First-principles data

crystal & space group & case & theory & vacuum work function [eV] \\
\hline
Ti4NbGe3 & P-31m, #162 & (2-1-12)-oriented surface & r²SCAN & 4.04 \\
Hf4Os5Al & P4/mmm, #123 & (103)-oriented surface & r²SCAN & 4.27 \\
HfRhSi & Pnma, #62 & (013)-oriented surface & r²SCAN & 4.29 \\
MnNi7 & Fm-3m, #225 & (110)-oriented surface & r²SCAN & 4.45 \\